First-principles data

Task: estimate the transition-state theory on CCSD(T)//PBE0-D3(BJ) result for the gas-phase reaction TiEt(OMe)3 → TiH(OMe)3 + C2H4 (remark: not checked against measurements).
Answer: log10 of the high-pressure rate constant in s⁻¹ (200 °C) -4.8, log10 of the high-pressure rate constant in s⁻¹ (300 °C) -1.7 and log10 of the high-pressure rate constant in s⁻¹ (400 °C) 0.5